Computed values

r²SCAN run on amorphous gallium-zinc oxide (1:1 Ga:Zn), Ga atom (bonded to 4 O; 3.14 Å from the defect) at an O vacancy with one H 2.5 Å away (charge -1; as H on metal; the missing O was bonded to 1 Ga and 2 Zn; the metals nearest to the vacant site are Ga at 1.6 Å, Zn at 1.7 Å, Zn at 2.2 Å, Ga at 2.9 Å and Ga at 3.3 Å) (remark: such values missed their lab check; a learned potential made the glass; metals trap two of the electrons) finished: NQCC C_Q for Ga-71 = 19.5 MHz, EFG asymmetry parameter η = 0.45
r²SCAN run on amorphous indium-gallium oxide (1:2 In:Ga), Ga atom (bonded to 4 O; 4.00 Å from the defect) at interstitial H (charge -1; as H on metal; nearest metals Ga at 1.5 Å, In at 2.7 Å, Ga at 2.8 Å, Ga at 3.5 Å and Ga at 3.6 Å) (remark: such values missed their lab check; a learned potential made the glass; usually not the lowest form at this charge; includes a lasting rearrangement of the glass; the sign means little, as η is near 1) finished: NQCC C_Q for Ga-71 = -21.2 MHz, EFG asymmetry parameter η = 0.97